Calculated properties

* Ba₂Te₂SeS (P1), biaxially strained by -2.4% in the (001) plane: vdW-DF (remark: doubtful) E_strain 7.742 meV/atom
* c-BN, +2.4% strain applied along the [111] axis: DFT (PBEsol) E_strain 9.731 meV/atom, longitudinal stress in uniaxial tension (+) or compression (−) 21.82 GPa
* alpha-AgGaO₂ (R3̄m), -3% biaxial strain in (0001), no Poisson relaxation: DFT (PBEsol) E_strain 26.14 meV/atom, ⟨σ_∥⟩ (tension positive) -11.77 GPa
* GeSb₂Se₄ (R3̄m), -0.75% strain applied along the [0001] axis: DFT (LDA) E_strain 0.220 meV/atom, longitudinal stress in uniaxial tension (+) or compression (−) -0.394 GPa
* Ba₂LaRuO₆ (R3̄), biaxially strained by +0.75% in the (0001) plane: SevenNet-0 (machine-learned potential) (remark: not the ground state) E_strain 0.887 meV/atom, ⟨σ_∥⟩ (tension positive) 1.190 GPa
* rhombohedral Sb₂Te₃, +3.6% shear, axes [112̄0] and [0001]: rev-vdW-DF2 E_strain 3.883 meV/atom, shearing stress 1.035 GPa
* HgNi (Pm-3m), -0.75% biaxial strain in the (001) plane: PET-MAD-S 1.6 (machine-learned potential) E_strain 0.123 meV/atom, ⟨σ_∥⟩ (tension positive) -0.142 GPa
* LiVCoAl (F-43m), -1.2% biaxial strain in the (001) plane: vdW-DF-cx E_strain 2.997 meV/atom, ⟨σ_∥⟩ (tension positive) -3.316 GPa
* Sn5GeSi4C2 (Cm), +1% biaxial strain in the (001) plane: hybrid DFT (HSE06) E_strain 2.608 meV/atom, ⟨σ_∥⟩ (tension positive) 1.897 GPa
* GaAlNP (R3m), biaxially strained by -0.5% in the (0001) plane: hybrid DFT (HSE06) E_strain 0.584 meV/atom, ⟨σ_∥⟩ (tension positive) -1.214 GPa
* Be₂SnGeP₄ (I4̄), biaxially strained by -1% in the (001) plane: DFT (r2SCAN) E_strain 1.914 meV/atom, ⟨σ_∥⟩ (tension positive) -1.668 GPa
* Ag₈Al (I4/mmm), biaxially strained by -3% in the (110) plane: DFT (r2SCAN) (remark: doubtful) E_strain 9.618 meV/atom
* Au3NbTe4 (P-43m), -3% biaxial strain in the (110) plane: DFT (r2SCAN) E_strain 10.93 meV/atom, ⟨σ_∥⟩ (tension positive) -1.950 GPa
* B1 ScN, +4.5% strain applied along the [111] axis: PET-MAD-S 1.6 (machine-learned potential) E_strain 27.95 meV/atom, longitudinal stress in uniaxial tension (+) or compression (−) 17.63 GPa
* BaIn₂ (Imma), biaxially strained by +1.5% in the (001) plane: MACE-MPA-0 (machine-learned potential) E_strain 1.942 meV/atom, ⟨σ_∥⟩ (tension positive) 0.627 GPa
* KSrCO₃F (P6̄m2), biaxially strained by -2% in the (0001) plane: DFT (LDA) E_strain 6.470 meV/atom, ⟨σ_∥⟩ (tension positive) -3.677 GPa
* Sc2TeS (R3m), +2% biaxial strain in the (11-20) plane, other dimensions held: PET-OMat-S (machine-learned potential) E_strain 10.50 meV/atom, ⟨σ_∥⟩ (tension positive) 3.669 GPa
* ordered MgS₀.₅Te₀.₅ (R3m), +4.5% shear, axes [11̄00] and [0001]: DFT (PBEsol) E_strain 1.875 meV/atom, shearing stress 0.492 GPa
* Cd2Zn2S3Se (Cmm2), +3.6% uniaxial strain along [010]: DFT (LDA) E_strain 5.995 meV/atom, longitudinal stress in uniaxial tension (+) or compression (−) 2.380 GPa
* Ag₂SnGeBr₆ (R3), -1.5% strain applied along the [0001] axis: DFT (r2SCAN) E_strain 0.212 meV/atom, longitudinal stress in uniaxial tension (+) or compression (−) -0.136 GPa
* zinc-blende HgTe, uniaxial ε_[111] = +2%, ε_⊥ = 0: HSEsol E_strain 3.081 meV/atom, longitudinal stress in uniaxial tension (+) or compression (−) 1.509 GPa
* TeS₂ (C2), biaxially strained by +1.2% in the (100) plane: PET-OMAD-S+D3(BJ) (machine-learned potential) (remark: doubtful: it relaxed to a cell whose proportions differ from the given one's by over 8%) E_strain 1.846 meV/atom, ⟨σ_∥⟩ (tension positive) 0.982 GPa
* PdSeO₄ (C2/c), +3.6% strain applied along the [100] axis: SevenNet-l3i5 (machine-learned potential) E_strain 1.230 meV/atom, longitudinal stress in uniaxial tension (+) or compression (−) 0.702 GPa
* beta-BeO, biaxially strained by +2.4% in the (100) plane: DFT (r2SCAN) E_strain 10.47 meV/atom, ⟨σ_∥⟩ (tension positive) 9.944 GPa
* rock-salt TiC (Fm-3m), -1.5% uniaxial strain along [001]: PET-MAD-S 1.6 (machine-learned potential) E_strain 3.422 meV/atom, longitudinal stress in uniaxial tension (+) or compression (−) -7.247 GPa
* InTaO₄ (C2/m), +1.5% strain applied along the [010] axis: DFT (r2SCAN) E_strain 2.281 meV/atom, longitudinal stress in uniaxial tension (+) or compression (−) 3.416 GPa
* SiO₂ (I4̄2d), uniaxial ε_[110] = +3%, ε_⊥ = 0: SCAN+rVV10 E_strain 2.018 meV/atom, longitudinal stress in uniaxial tension (+) or compression (−) 1.647 GPa
* Cs₂Cd₂SnTe₄ (C2/m), -3% strain applied along the [100] axis: DFT (r2SCAN) E_strain 3.987 meV/atom, longitudinal stress in uniaxial tension (+) or compression (−) -1.107 GPa
* TiSi₂C₃ (I4̄m2), +1.5% strain applied along the [001] axis: MACE-MPA-0+D3(BJ) (machine-learned potential) E_strain 0.969 meV/atom, longitudinal stress in uniaxial tension (+) or compression (−) 1.905 GPa
* Ga₂SiTe (I4̄2d), -2% strain applied along the [001] axis: PBEsol+D3 E_strain 1.958 meV/atom, longitudinal stress in uniaxial tension (+) or compression (−) -1.195 GPa
* SnSe2O6 (P21/c), +2.4% biaxial strain in the (100) plane: DFT (r2SCAN) E_strain 2.645 meV/atom, ⟨σ_∥⟩ (tension positive) 1.100 GPa
* AlAs (P4₂/mnm), uniaxial ε_[110] = -3.6%, ε_⊥ = 0: DFT (LDA) E_strain 9.603 meV/atom, longitudinal stress in uniaxial tension (+) or compression (−) -3.571 GPa